Calculated properties

ordered Hf$_{0.5}$Zr$_{0.5}$O$_{2}$ (Pc, no. 7), complex formed by an Al-for-Zr substitution and a Ti-for-Hf substitution (AlZr–TiHf), polar orthorhombic phase, Hf and Zr in alternate (001) planes, charge -2, spin 1/2, about C1 symmetry, nucleus: Zr with 7 O at 2.05 to 2.23 Å, 3.4 Å from the atom with the most spin / PBEsol on HSE06 geometries (remark: not checked against measurements) / quadrupole interaction constant eQV_zz/h for zirconium-91 -18.5 MHz